Simulation summary

CrVOF₅ (P1, no. 1) was studied in PBE+U, where its highest spin moment of any atom equals 2.880 Bohr magnetons. Within PBE, ScMnB₃C (Pbam, no. 55) is found to have a highest spin moment of any atom of 0.000 Bohr magnetons.